crystal	system	theory	remark	¹⁷O QCC (C_Q) [MHz]	ηQ
amorphous InGaZnO₄ cooled from the melt at 270 K/ps	O atom (bonded to 1 In, 1 Ga and 1 Zn at 1.82 to 2.11 Å), defect-free, melt-quenched sample 7	DFT-r2SCAN	such values missed their lab check; a learned potential made the glass	3.94	0.46